Computed values

We ran TASK on r2SCAN geometries on ZnO in the P63mc structure containing 5.9×10²⁰ aluminum impurities per cubic centimeter on 1.39% of the zinc lattice positions (periodic array of neutral dopants, at the undoped r2SCAN lattice, no spin-orbit coupling) (remark: the same calculation in HSE06 missed its lab check) and found that its calculated change in the band gap on doping (between the host-like band edges) is -0.015 eV.
We ran HSE06 on r2SCAN geometries on Tl-doped SiGe (F-43m, 7.3×10²⁰ cm⁻³, 3.12% of Ge sites substituted) (ordered alloy, periodic array of neutral dopants, at the undoped r2SCAN lattice, no spin-orbit coupling) (remark: this method missed its lab check) and found that its calculated change in the band gap on doping (between the host-like band edges) is -0.160 eV.
When Al-substituted 4H-SiC (P63mc, dopant concentration 7.6×10²⁰ cm⁻³, 1.56% of Si positions) (periodic array of neutral dopants, site beside 4 C (hexagonal), at the undoped r2SCAN lattice, site symmetry 3m, no spin-orbit coupling) is calculated with r2SCAN meta-GGA (remark: the same calculation in HSE06 missed its lab check; another form is close in energy, and other methods may prefer it), the calculated change in the band gap on doping (between the host-like band edges) is -0.024 eV.
When 2H-MoS$_2$ (space group P63/mmc) with Ta replacing 4.17% of the Mo atoms (7.7×10²⁰ cm⁻³) (bulk layered crystal, periodic array of neutral dopants, at the undoped r2SCAN+rVV10 lattice, no spin-orbit coupling) is calculated with TASK on r2SCAN+rVV10 geometries (remark: the same calculation in HSE06 missed its lab check; the band edge that is followed isn't the host's outermost in this method), the calculated change in the band gap on doping (between the host-like band edges) is -0.054 eV.
We ran HSE06 on r2SCAN geometries on the P42/mnm phase of SnO$_2$ containing 1.7×10²¹ chlorine atoms per cm³ in place of 3.12% of its oxygen atoms (periodic array of neutral dopants, at the undoped r2SCAN lattice, site symmetry mm2, no spin-orbit coupling) (remark: this method missed its lab check; another form is close in energy, and other methods may prefer it) and found that its calculated change in the band gap on doping (between the host-like band edges) is -0.157 eV.
When heavily doped InGaZnO$_4$ (R3m) in which 3.1×10²¹ titanium atoms per cm³ replace 25% of the indium atoms (crystal with Ga and Zn in separate layers, periodic array of neutral dopants, at the undoped r2SCAN lattice, no spin-orbit coupling) is calculated with r2SCAN meta-GGA (remark: the same calculation in HSE06 missed its lab check; dopant states pin the Fermi level, so the carrier count is an estimate), the calculated change in the band gap on doping (between the host-like band edges) is 0.215 eV.
We ran LAK on r2SCAN geometries on hexagonal ZnO (P63mc) with Lu substituting for 2.78% of the Zn atoms (1.2×10²¹ cm⁻³) (periodic array of neutral dopants, at the undoped r2SCAN lattice, no spin-orbit coupling) (remark: the same calculation in HSE06 missed its lab check) and found that its calculated change in the band gap on doping (between the host-like band edges) is 0.031 eV.
We ran r2SCAN meta-GGA on Ga-doped SiGe (F-43m, 7.3×10²⁰ cm⁻³, 3.12% of Si sites substituted) (ordered alloy, periodic array of neutral dopants, at the undoped r2SCAN lattice, no spin-orbit coupling) (remark: the same calculation in HSE06 missed its lab check) and found that its calculated change in the band gap on doping (between the host-like band edges) is -0.054 eV.